{"formula": "ordered TaGe0.5Si1.5", "sg": "P4mm", "xc": "DFT-r2SCAN", "atomic volume [Å3/atom]": 14.9}
{"formula": "TiHfC", "sg": "R3m", "xc": "DFT-PBEsol", "remark": "without LO-TO splitting", "highest optical phonon frequency at Γ [cm-1]": 616}